Q: What does r2SCAN+U+rVV10 give for CuNi$_{2}$O$_{4}$ [#2]?
A: The bulk modulus B is 128 GPa.

Task: estimate the r2SCAN+U result for LiNiO$_{2}$ [#15].
Answer: bulk modulus B 137 GPa

Q: What does r²SCAN give for α-LiAlH4 [P21/c]?
A: The bulk modulus B is 15 GPa.

Task: estimate the r²SCAN result for Hf2TaWTc3Zn [P4mm].
Answer: bulk modulus B 209 GPa